Simulation summary

A surface Zn atom (bonded to 3 O, and to O of the adsorbate; 1.4 Å below the adsorbate-free surface's top heavy atom; one of 2 alike) beside the adsorbed product of the step OH* + HCOOH → O2CH* + H2O on (0001) face of wurtzite-structure ZnO after hydroxylation, carrying 5.6 OH bridges per nm² (adsorption density 0.92 nm⁻²) was studied in r2SCAN ΔSCF on r2SCAN+rVV10 geometries (remark: the slab has an unscreened polarization field; the slab's own field lowers the top's lines by roughly 0.2 eV against the substrate's; its calibration, in a metal, may not carry over; the product may have lower forms), where its E_B(Zn 2p3/2) (adsorbate-free surface E_vac = 0, calibrated to one experimental line) equals 1024.26 eV.